C4 Os1 Sc3 (Immm, orthorhombic)
functional: r2SCAN
worst-axis ρ0λ: 56.5 ×10⁻¹⁶ Ω m²

Au1 C1 Ru1 Sc2 (P4/mmm, tetragonal)
functional: r2SCAN
K0: 148 GPa

Mn1 O8 Se2 Zn1 (I-4m2, tetragonal)
functional: r²SCAN+U
main component Vzz of the EFG tensor at Zn: -0.56 ×10²¹ V/m²
η of the EFG at Zn: 0.00
Zn quadrupolar coupling magnitude: 1.64 MHz
Zn NQR frequency ν_NQR (highest line): 0.492 MHz
main component Vzz of the EFG tensor at Mn: 0.02 ×10²¹ V/m²
η of the EFG at Mn: 0.33

Pd1 Si2 Zr2 (C2/m, monoclinic)
functional: r2SCAN
formation enthalpy: -0.98 eV atom⁻¹

At1 K1 O8 S2 (C2/m, monoclinic)
functional: r2SCAN
me* (DOS): 11 m0
NC (300 K): 9e+20 cm⁻³
E_CB2 − E_CB1: 0.45 eV
effective mass of a hole (m*h): 8.1 m0
density-of-states mass md* for holes: 11 m0
valence band effective density of states Nv at 300 K: 9.7e+20 cm⁻³

Co3 Rh1 Te8 (C2/m, monoclinic)
functional: r²SCAN+rVV10
perceptual lightness L*: 79
a*: -4
b*: 2
C* value in CIELAB color space: 5

Co1 Pt1 Sc2 (P4/mmm, tetragonal)
functional: r2SCAN
elastic constant C11: 197 GPa
elastic constant C12: 95.3 GPa
elastic constant C13: 85.7 GPa
elastic constant C33: 206 GPa
elastic constant C44: 63.4 GPa
elastic constant C66: 67.1 GPa

As4 Ba3 Ga2 (C2/c, monoclinic)
functional: r²SCAN+rVV10
energy above hull (E_hull): 12 meV per atom
atomisation energy per atom: 3.85 eV atom⁻¹
density: 5.28 g/cm3